Calculated properties

## bare Ru(0001) slab, reaction Ru(tmm)(CO)3 → Ru(tmm)(CO)3* (between the inhibitors; Ru(tmm)(CO)3 = tricarbonyl(trimethylenemethane)ruthenium) at a full inhibitor layer of butylamine (bound by BuNH2 → C4H10N* + ½ H2; 2.5 per nm²), lateral cell area 1.57 nm², under 10 Pa of gas
transition-state theory on optB88-vdW//r2SCAN+rVV10 results
remark: not checked against measurements; from a constrained structure, not a true saddle; the inhibitors move aside, over an unknown barrier; the top may be a constrained point on the way into the layer; with estimated vibrations
log10 of the rate constant from the adsorbed state in s⁻¹ at 250 °C: 1.0